* bare Pt(111), ordered monolayer of the alkyne C20H38 (R-C≡CH → RCC* + ½ H2, R = octadecyl), 4.28 molecules per nm², 2 per cell: rev-vdW-DF2 (remark: includes a rearrangement of the surface) n(gauche) for the tail bonds 0 per cell, avg. no. of bonds to substrate 4.5 per molecule, mean bond length between adsorbate C and surface Pt 2.08 Å
* unmodified niobium (110), ordered monolayer of the phosphonic acid C18H39O3P (R-PO(OH)2 → RPO3H* + ½ H2, R = octadecyl), coverage 4.34 molecules nm⁻², 1 per surface cell: rev-vdW-DF2 n(gauche) for the tail bonds 0 per cell, avg. no. of bonds to substrate 4 per molecule, mean bond length between adsorbate O and surface Nb 2.32 Å
* clean wz-ZnO(10-10) surface, ordered monolayer of the amine C12H27N (R-NH2 → RNH2*, R = dodecyl), coverage 3.98 molecules nm⁻², 2 per surface cell: rev-vdW-DF2 n(gauche) for the tail bonds 0 per cell, avg. no. of bonds to substrate 1 per molecule, mean bond length between adsorbate N and surface Zn 2.08 Å
* bare Rh(111), ordered monolayer of the carboxylic acid C12H24O3 (R-COOH → RCOO* + ½ H2, R = 11-hydroxyundecyl), 5.36 molecules per nm², 1 per cell: rev-vdW-DF2 n(gauche) for the tail bonds 0 per cell, avg. no. of bonds to substrate 2 per molecule, mean bond length between adsorbate O and surface Rh 2.08 Å